According to r2SCAN ΔSCF on r2SCAN+rVV10 geometries, a surface Zr atom (bonded to 6 O; 1.3 Å below the adsorbate-free surface's top heavy atom) beside reacted Cl2 (split into Cl (on Zr) and ClHO (with OH from the slab, on Zr)) on hydroxylated monoclinic ZrO2(-111), with 4.5 bridging OH per nm² (coverage 0.75 per nm²) (remark: its lab check passed, but had no case like this; its calibration, in a metal, may not carry over; other products may be lower; less sure for a transition metal in a compound) has a Zr 3d5/2 core ionization energy (relative to the vacuum level of the surface with no adsorbate, calibrated using one experimental peak) of 186.48 eV.